Computed values

crystal, symmetry, system, method, remark, result
CaF2, "Fm-3m, no. 225", "fluorite, sheared on the (001) plane in the [100] direction, all other stresses relaxed to zero", DFT (r2SCAN), past the first instability in r2SCAN, volume change (at 24.5% shear strain) 2.6 %; volume change (at 28% shear strain) 3.5 %; volume change (at 31.5% shear strain) 4.5 %; volume change (at 35% shear strain) 5.7 %; volume change (at 38.5% shear strain) 7.0 %; volume change (at 42% shear strain) 8.5 %
Ge, "Fd-3m, no. 227", "(111)[11-2] shear with a fixed superimposed hydrostatic pressure of 8 GPa, other stresses relaxed to their hydrostatic values, stress and strain in excess of the hydrostatic preload", DFT (r2SCAN), -, volume change (at 21% shear strain) -1.1 %; volume change (at 24.5% shear strain) -1.7 %; volume change (at 28% shear strain) -2.2 %